DFT results

Compound; System; Functional; Remark; Quadrupole coupling C_Q of ¹⁷O [MHz]
amorphous InGaZnO4 quenched at 270 K/ps; O atom (bonded to 2 In, 1 Ga and 1 Zn at 1.89 to 2.29 Å), quenched structure 3, no defects; r2SCAN with semicore states; "such values missed their lab check; a learned potential made the glass; the sign means little, as η is near 1"; 2.25